Calculated properties

PBEsol on rescaled r²SCAN geometries gives B at an interstitial site in VC in Fm-3m (most stable site, B next to 4 C and 4 V, B taken from α-rhombohedral B) (remark: not checked against measurements; run without spin, though r2SCAN would give the crystal moments) a dissolution energy neglecting zero-point vibrations of 1.59 eV.
rev-vdW-DF2 on r²SCAN+rVV10 geometries predicts that one He atom in Si-rich a-SiN:H with 13 at.% H (Si52N56H16 model) (at one cell's lowest site, centred 2.48 Å from the nearest atom of the undisturbed glass, closest contact He to H 2.51 Å) (remark: not checked against measurements; the glass is a bond-switching model) has a solution energy (relative to the free gas, negative if bound) of -0.03 eV.
DFT-r2SCAN predicts that substitutional Os on the Al site in TiAl3 in I4/mmm (the lowest of the inequivalent sites, rich limits set by the pure elements or spontaneous vacancies, ignoring other compounds) (remark: not checked against measurements) has a dissolution energy of Os from bulk Os (Ti-rich) of -0.12 eV and a dissolution energy of Os from bulk Os (Al-rich) of 0.46 eV.
PBEsol on rescaled r²SCAN geometries gives He at an interstitial site in ScAl in Pm-3m (most stable site, He next to 2 Sc, He taken from He gas) (remark: not checked against measurements) a dissolution energy neglecting zero-point vibrations of 2.76 eV and an E_sol incl. r2SCAN ZPE of 2.87 eV.
DFT-r2SCAN predicts that substitutional Ti on the Os site in OsAl in Pm-3m (remark: not checked against measurements) has a defect formation energy of dissolved Ti, chemical potentials fixed by bulk Ti and bulk Os of -0.26 eV.
PBEsol on rescaled r²SCAN geometries gives argon trapped by the silicon vacancy in IrSi in Pnma (Ar next to 6 Ir and 2 Si, including the vacancy's formation, Ar taken from Ar gas, removed Si referred to the pure element) (remark: not checked against measurements) a dissolution energy neglecting zero-point vibrations of 8.21 eV and an E_sol incl. r2SCAN ZPE of 8.25 eV.
optB86b-vdW on r²SCAN geometries gives W at an interstitial site in Mo3Si in Pm-3n (remark: not checked against measurements; it pushes an atom of Si off its site) a heat of solution of W from bulk tungsten of 7.34 eV.
DFT-r2SCAN predicts that substitutional Ir on the C site in Mo2C in Pbcn (remark: not checked against measurements) has a solution energy of Ir relative to bulk Ir and diamond of 4.93 eV.
PBEsol on rescaled r²SCAN geometries gives carbon trapped by the hafnium vacancy in HfB2 in P6/mmm (C next to 3 B, host B displaced off the lattice sites, including the vacancy's formation, C taken from diamond, removed Hf referred to the pure element) (remark: not checked against measurements) a dissolution energy neglecting zero-point vibrations of 8.61 eV.
RPBE on r²SCAN geometries predicts that Fe at an interstitial site in TaSi2 in P6_222 (remark: not checked against measurements) has a heat of solution of Fe from bulk iron of 1.50 eV.
r²SCAN on r²SCAN+rVV10 geometries predicts that one CO2 molecule in a-GeS2 (at one cell's lowest site, centred 2.73 Å from the nearest atom of the undisturbed glass, closest contact O to S 2.97 Å) (remark: not checked against measurements; a learned potential made the glass) has a solution energy (relative to the free gas, negative if bound) of 0.02 eV.
PBEsol on r²SCAN geometries predicts that Au on Ta's site in TaN in P-62m (the lowest of the inequivalent sites) (remark: not checked against measurements; may not be converged with the cell's size) has a defect formation energy of dissolved Au, chemical potentials fixed by bulk Au and bulk Ta of 4.95 eV.